DFT results

Formula, System, Method, Remark, Result
the gas-phase protolysis MoCl2F2 + HF → MoClF3 + HCl, -, transition-state theory with Eckart tunneling on ωB97M-V//ωB97X-D3(BJ), this method missed its lab check on rates, log10 k_HPL at 100 °C (k in cm³/molecule/s) -18.8; log10 k_HPL at 200 °C (k in cm³/molecule/s) -17.6; log10 k_HPL at 300 °C (k in cm³/molecule/s) -16.8; log10 k_HPL at 400 °C (k in cm³/molecule/s) -16.2
gas-phase reaction Ir(hfac)(CO) + CH3OH → IrH(CH3O)(hfac)(CO), hfac: hexafluoroacetylacetonate, transition-state theory with Eckart tunneling on PW6B95-D3(BJ)//ωB97X-D3(BJ), "the same calculation in ωB97M-V missed its lab check on rates; overstated, as the saddle lies below the reactants; may be far slower at low pressure", log10 k_HPL at 100 °C (k in cm³/molecule/s) -9.5; log10 k_HPL at 200 °C (k in cm³/molecule/s) -10.1; log10 k_HPL at 300 °C (k in cm³/molecule/s) -10.8; log10 k_HPL at 400 °C (k in cm³/molecule/s) -11.4
"Ir(Me-amd)(CO) + CH3OH → IrH(Me-amd)(CH3O)(CO) (oxidative addition, gas phase)", "Me-amd: N,N'-dimethylacetamidinate", transition-state theory with Eckart tunneling on r2SCAN-D4//ωB97X-D3(BJ), "the same calculation in ωB97M-V missed its lab check on rates; overstated, as the saddle lies below the reactants; may be far slower at low pressure", log10 k_HPL at 100 °C (k in cm³/molecule/s) -9.4; log10 k_HPL at 200 °C (k in cm³/molecule/s) -9.3; log10 k_HPL at 300 °C (k in cm³/molecule/s) -9.4; log10 k_HPL at 400 °C (k in cm³/molecule/s) -9.9
"WO2Cl2 + GeH4 → W(GeH3O)(OH)Cl2 (addition, gas phase)", -, transition-state theory with Eckart tunneling on ωB97M-V//ωB97X-D3(BJ), "not checked against measurements; needs a change of spin, so may be far slower; may be far slower at low pressure; a path in another spin may be far faster; strong spin-orbit coupling is left out", log10 of the HPL rate coefficient (cm³ molecule⁻¹ s⁻¹) on the singlet PES at 100 °C -44.8; log10 of the HPL rate coefficient (cm³ molecule⁻¹ s⁻¹) on the singlet PES at 200 °C -38.2; log10 of the HPL rate coefficient (cm³ molecule⁻¹ s⁻¹) on the singlet PES at 300 °C -33.8; log10 of the HPL rate coefficient (cm³ molecule⁻¹ s⁻¹) on the singlet PES at 400 °C -30.8